Computed values

La₂Si₂O₇(011)/SiGe(110) interface by r2SCAN+rVV10 with HSE06 band edges → E_v(film) - E_v(substrate) -2.38 eV, E_c(film) - E_c(substrate) 3.56 eV
LiI(100)/SnF₃(100) interface by r2SCAN+rVV10 with HSE06 band edges → E_v(film) - E_v(substrate) 1.89 eV, E_c(film) - E_c(substrate) 2.88 eV
I-43d Bi4Ge3O12(100) on F-43m GaN(100) by r2SCAN+rVV10 with HSE06 band edges → E_v(film) - E_v(substrate) 0.357 eV, E_c(film) - E_c(substrate) 1.94 eV
F-43m CuBr(110) on Fd-3m Ge(110) by r2SCAN+rVV10 with HSE06 band edges → E_v(film) - E_v(substrate) -1.18 eV, E_c(film) - E_c(substrate) 0.337 eV [experimental value: the interface of Ge with CuBr: valence band offset = 0.7 eV (in size, photoemission), conduction band offset = 1.6 eV (in size, photoemission)]
BeF₂(10-10)/ZnV₂O₆(001) interface, lattice match 2 by r2SCAN+rVV10 with HSE06 band edges → E_v(film) - E_v(substrate) -3.22 eV, E_c(film) - E_c(substrate) 4.26 eV
hexagonal MoS₂(0001)/AlInP₂(100) [zincblende (110)] interface, lattice match 3 by r2SCAN+rVV10 with HSE06 band edges → E_v(film) - E_v(substrate) -0.103 eV, E_c(film) - E_c(substrate) -0.843 eV
Fm-3m CdO(100) on P3221 SiO2(10-11), fit 2 by r2SCAN+rVV10 with HSE06 band edges → E_v(film) - E_v(substrate) 1.53 eV, E_c(film) - E_c(substrate) -5.45 eV
Fm-3m NaBr(100) on Pbam PbZrO3(001) by r2SCAN+rVV10 with HSE06 band edges → E_v(film) - E_v(substrate) -0.101 eV, E_c(film) - E_c(substrate) 1.70 eV
hexagonal BN(0001)/Ca₂PI(0001) interface by r2SCAN+rVV10 with HSE06 band edges → E_v(film) - E_v(substrate) -1.18 eV, E_c(film) - E_c(substrate) 2.01 eV
NaBiO₃(0001)/Sb₂Te₃(0001) interface by r2SCAN+rVV10 with HSE06 band edges → E_v(film) - E_v(substrate) -2.73 eV, E_c(film) - E_c(substrate) -0.308 eV
InGaAs₂(001) [zincblende (100)]/TmOI(001) interface by r2SCAN+rVV10 with HSE06 band edges (remark: 4f levels left out) → E_v(film) - E_v(substrate) 1.65 eV, E_c(film) - E_c(substrate) -1.81 eV
KH(100)/BaO₂(001) interface by r2SCAN+rVV10 with HSE06 band edges → E_v(film) - E_v(substrate) 0.305 eV, E_c(film) - E_c(substrate) 0.955 eV
NaBr(100)/Ba₃V₂O₈(0001) interface by r2SCAN+rVV10 with HSE06 band edges → E_v(film) - E_v(substrate) 0.486 eV, E_c(film) - E_c(substrate) 0.482 eV
KMgF₃(100)/t-ZrO₂(001) interface by r2SCAN+rVV10 with HSE06 band edges → E_v(film) - E_v(substrate) -2.04 eV, E_c(film) - E_c(substrate) 2.07 eV
Fm-3m NaF(100) on Pnma SrZnO2(100), fit 2 by r2SCAN+rVV10 with HSE06 band edges → E_v(film) - E_v(substrate) -3.75 eV, E_c(film) - E_c(substrate) 1.23 eV
CdCl₂(0001)/Ag₂ZnSiS₄(010) interface by r2SCAN+rVV10 with HSE06 band edges → E_v(film) - E_v(substrate) -2.28 eV, E_c(film) - E_c(substrate) -0.396 eV